DFT results

crystal & system & method & remark & molecular adsorption energy (negative if bound) [eV] \\
\hline
silicon (100) surface, 2×1 dimer reconstruction, with one hydrogen atom on each dimer atom & tetraisopropoxohafnium adsorbed, 2.36 nm² cell & ωB97M-V//r2SCAN+rVV10 & not checked against measurements & -0.92 \\
amorphous MoO3 with 4.1 OH per nm² (a model of molybdenum's native oxide), carrying the product of O-H* + MoO2(acac)2 → O-MoO2(acac)* + Hacac & H2 adsorbed, 1.46 nm² cell & ωB97M-V//r2SCAN+rVV10 & not checked against measurements; one patch of a glass that a learned potential made; the precursor's own reaction is doubtful & -0.10 \\
bare Cu(111) surface & HfCl4 adsorbed on a full inhibitor layer of FC6H4NH2 (bound by FC6H4NH2 → C6H5NF* + ½ H2; 5.4 per nm²), 1.48 nm² cell & rev-vdW-DF2//r2SCAN+rVV10 & not checked against measurements & -0.37 \\
amorphous HfO$_2$ with 6.7 OH/nm² & ZrCl4 adsorbed on a full inhibitor layer of (dimethylamino)trimethylsilane (bound by SiMe3(NMe2) + H* → SiC3H9* + C2H7N; 2.5 per nm²), 1.19 nm² cell & rev-vdW-DF2//r2SCAN+rVV10 & not checked against measurements; one patch of a glass that a learned potential made & -0.78 \\
amorphous Si$_3$N$_4$ with 4.3×10¹⁴ cm⁻² NH$_2$ and 4.3×10¹⁴ cm⁻² NH & tricarbonyl(trimethylenemethane)ruthenium adsorbed on a full inhibitor layer of 1,2-ethanedithiol (bound by ethanedithiol + NH2* → C2H5S2* + NH3; 3.4 per nm²), 1.16 nm² cell & optB88-vdW//r2SCAN+rVV10 & not checked against measurements; one patch of a glass that a learned potential made; the reference layer relaxed to a lower form; the slab has a lower form & -0.68 \\
clean (100) surface of TiN & bis(cyclopentadienyl)cobalt adsorbed, 1.16 nm² cell & rev-vdW-DF2//r2SCAN+rVV10 & not checked against measurements & -0.79 \\
bare Ru(0001) & tris(acetylacetonato)ruthenium adsorbed on a full inhibitor layer of aniline (bound by aniline → C6H6N* + ½ H2; 1.9 per nm²), less one molecule per cell,, 1.57 nm² cell & r2SCAN+rVV10 & not checked against measurements & -3.16 \\
bare NiSi(010), in the setting Pnma, whose b is the shortest axis & bis(cyclopentadienyl)ruthenium adsorbed, 1.13 nm² cell & RPBE//r2SCAN+rVV10 & not checked against measurements; the adsorbed molecule has a nearly broken bond; the slab has a lower form & -0.11 \\
amorphous Ta$_2$O$_5$ with 4.7 OH/nm² after ruthenocene reacts as O-H* + RuCp2 → O-Ru(C$_5$H$_5$)* + CpH & H2 adsorbed, 1.27 nm² cell & optB88-vdW//r2SCAN+rVV10 & not checked against measurements; a bond of the adsorbed molecule is much longer than in the gas; one patch of a glass that a learned potential made; the reference surface relaxed to a lower form; the slab has a lower form & -0.37 \\
hydroxylated monoclinic ZrO2(-111), with 4.5 bridging OH per nm², carrying the product of O-H* + MoO2(acac)2 → O-MoO2(acac)* + Hacac & H2 adsorbed, 1.33 nm² cell & ωB97M-V//r2SCAN+rVV10 & not checked against measurements & -0.20 \\
clean (110) surface of NiAl & bis(ethylcyclopentadienyl)ruthenium adsorbed on a full inhibitor layer of butanethiol (bound by BuSH → C4H9S* + ½ H2; 6.5 per nm²), 0.92 nm² cell & r2SCAN+rVV10 & not checked against measurements; crowded by its periodic images & -0.64 \\
bare cubic TaN(100), distorted & (dimethylamino)trimethylsilane adsorbed, 1.54 nm² cell & r2SCAN+rVV10 & not checked against measurements; a structure isn't fully relaxed; the ideal slab's distortion is peculiar to this cell & -1.44 \\
bare Mo(110) surface & MoCl5 adsorbed on a full inhibitor layer of octylphosphonic acid (bound by OctPO3H2 → PC8H18O3* + ½ H2; 5.9 per nm²), less one molecule per cell,, 1.54 nm² cell & rev-vdW-DF2//r2SCAN+rVV10 & not checked against measurements; the adsorbed precursor is ionized, so this holds only at about one per cell; the reference layer relaxed to a lower form & -1.38 \\
wurtzite CoO(0001) with 5.7 bridging OH per nm² (a model of native cobalt oxide) & tetrakis(dimethylamido)hafnium adsorbed on a full inhibitor layer of ethanol (bound by EtOH + OH* → C2H5O* + H2O; 5.7 per nm²), less one molecule per cell,, 1.40 nm² cell & r2SCAN+rVV10 & not checked against measurements & -0.67 \\
methylated a-SiO$_2$ (SiOCH model) with 2.8 Si-CH$_3$ and 1.4 OH per nm² & HCl adsorbed on a full inhibitor layer of acetic acid (bound by AcOH + OH* → C2H3O2* + H2O; 0.7 per nm²), 1.45 nm² cell & rev-vdW-DF2//r2SCAN+rVV10 & r2SCAN+rVV10 missed its lab check on layers' densities and losses; one patch of a glass that a learned potential made; the slab may have a lower form & -0.35 \\
bare W(110) surface & tetrakis(dimethylamido)hafnium adsorbed on a full inhibitor layer of FC6H4NH2 (bound by FC6H4NH2 → C6H5NF* + ½ H2; 2.7 per nm²), 1.48 nm² cell & optB88-vdW//r2SCAN+rVV10 & not checked against measurements & -1.19 \\
Si$_{0.5}$Ge$_{0.5}$(100)-(2×1):Cl (1 Cl per dimer atom) & GeCl4 adsorbed, 1.22 nm² cell & HSE06-D3(BJ)//r2SCAN+rVV10 & not checked against measurements; one random arrangement of the alloy & -0.38 \\
amorphous Al$_2$O$_3$ with 7.2 OH/nm² & MoCl5 adsorbed on a full inhibitor layer of FC6H4NH2 (bound by FC6H4NH2 + OH* → C6H5NF* + H2O; 3.6 per nm²), 1.11 nm² cell & HSE06-D3(BJ)//r2SCAN+rVV10 & not checked against measurements; one patch of a glass that a learned potential made; the adsorbed precursor is ionized, so this holds only at about one per cell; the slab has a lower form & -1.40 \\
hydroxylated wz-ZnO(0001) slab with a bridging OH surface density of 5.6 nm⁻² & bis(cyclopentadienyl)ruthenium adsorbed, 1.08 nm² cell & HSE06-D3(BJ)//r2SCAN+rVV10 & not checked against measurements; the polar slab has an unscreened field & -0.83 \\
a-Si$_2$N$_2$O (NH$_2$: 1.7 nm⁻², OH: 3.4 nm⁻², NH: 3.4 nm⁻²) & (1-ethyl-1,4-cyclohexadiene)(ethylbenzene)ruthenium adsorbed, 1.18 nm² cell & HSE06-D3(BJ)//r2SCAN+rVV10 & not checked against measurements; one patch of a glass that a learned potential made; the slab has a lower form & -1.08 \\
amorphous TiO$_2$ with 4.1 OH/nm² & Mo(C6H6)2 adsorbed, 1.46 nm² cell & r2SCAN+rVV10 & not checked against measurements; a structure isn't fully relaxed; an electron probably moves on adsorption; one patch of a glass that a learned potential made; the adsorbed molecule is an ion & -1.31 \\
amorphous InGaZnO$_4$ with 6.9 OH/nm² & (cyclopentadienyl)tris(dimethylamido)hafnium adsorbed, 1.16 nm² cell & rev-vdW-DF2//r2SCAN+rVV10 & not checked against measurements; one patch of a glass that a learned potential made; the slab has a lower form & -2.13 \\
clean (100) surface of TiC & tricarbonyl(trimethylenemethane)ruthenium adsorbed, 1.21 nm² cell & rev-vdW-DF2//r2SCAN+rVV10 & not checked against measurements; a lower, reacted state exists & -1.47 \\
germanium (100) surface, 2×1 dimer reconstruction, with one hydrogen atom on each dimer atom & (tert-butyl)phosphine adsorbed, 1.28 nm² cell & r2SCAN+rVV10 & not checked against measurements & -0.34 \\